Simulation summary

[r²SCAN-D4/SMD//B3LYP-D4] aqueous cleavage of the Al-O bond of Al(OH)2(H2O)-OSi(OH)3 (a cluster model of a silicate of Al) by oxalic acid, with 3 extra explicit water molecules and 1 M etchant, route where the new group first attaches to the metal (remark: this method missed its lab check; includes the metal's uptake of water; the metal may hold too few waters; forms with a further bridge, which can be much lower, were left out): ΔG(separated reactants → product complex) at 25 °C = -73.4 kJ/mol
[dielectric-dependent r²SCAN hybrid on r²SCAN geometries] Si (space group Fd3̄m, No. 227), interstitial Ru at the perfect 60° dislocation, Burgers vector 1/2⟨110⟩, line along ⟨110⟩, glide plane (111), core structure: glide set, with a 5/7 ring and its core atoms paired along the line, one defect per 15.4 Å of line (remark: the same calculation in r2SCAN missed its lab check): binding energy to the dislocation in charge state 0 (positive = attractive) = 0.92 eV
[r²SCAN on HSE06 geometries] monoclinic HfO₂, osmium substituting for hafnium, charge -3, spin 1/2, about C1 symmetry, nucleus: Hf with 7 O at 2.05 to 2.21 Å, 3.52 Å from the atom with the most spin, mean of 2 alike (remark: hardly checked against measurements for such a metal; this charge is never the stable one; the isotropic part lacks core polarization): isotropic component of the ¹⁷⁷Hf hyperfine tensor = 10.0 MHz, ¹⁷⁷Hf anisotropic hyperfine parameter b (A∥ = a + 2b) = 0.61 MHz
[r²SCAN on r²SCAN+rVV10 geometries] β-Si3N4(0001) with 6.0 Si-H and 6.0 NH per nm², surface N atom (bonded to 2 Si, and to O of the adsorbate; 0.3 Å above the adsorbate-free surface's top heavy atom) beside reacted O3 (split into OH (with H from the slab, on Si), O (on Si) and O (on N)), coverage 0.67 per nm² (remark: other products may be lower): ground-state partial charge on N from Bader analysis = -0.91 e
[DFT (r2SCAN)] wurtzite AlN (space group P63mc), Hf on Al's site next to Zr on Al's site, in its lowest form at each charge (remark: not checked against measurements): P_min (q = -1, EF at VBM), lowest principal value of the elastic dipole tensor Pij (P > 0 for expansion) = 7.3 eV, intermediate principal value of the force dipole tensor (elastic dipole, positive for dilation of the crystal) in the -1 charge state, EF at the valence band top = 32.9 eV, largest eigenvalue of the defect force-dipole tensor at charge -1, with the Fermi level at the valence band edge (positive when the defect expands the lattice) = 36.6 eV
[r²SCAN+rVV10] Na₂Si₂O₅ with an amorphous structure, reaction Si-O + HF → Si-F + H-O of one molecule with one Si-O bond, at the saddle point for breaking a typical 1.64 Å bond between the Si under attack (4 O neighbors) and the leaving O (2 Si neighbors, bond angle 130°) (remark: a learned potential made the glass; other bonds change too; the highest of 2 saddles): imag. freq. (rest of host fixed) = 264 cm^-1, Si–O distance for the scissile bond (attacked to departing atom) = 1.81 Å, separation between the Si under attack and the incoming molecule's F = 1.97 Å, internuclear distance r from the transferred H to the F of the attacking molecule = 1.56 Å, distance between the leaving O and the transferred H = 1.00 Å
[CCSD(T)//ωB97X-D3(BJ)] dissociative electron attachment to gas-phase MoCl₄Br yielding MoCl₃Br⁻ + Cl (remark: not checked against measurements; a large triples correction): minimum energy thermochemically required for the reaction at 0 K = -0.98 eV
[r²SCAN-D4//ωB97X-D3(BJ)] reaction of RhCl₃ with PH₃ to form Rh(PH₂)Cl₂ and HCl in the gas phase (remark: the same calculation in ωB97M-V missed its lab check on activation energies; the saddle lies below the separated products; a ground state's spin is unsure): enthalpy barrier at 298 K with respect to the free reactants on the triplet potential energy surface = -88.8 kJ/mol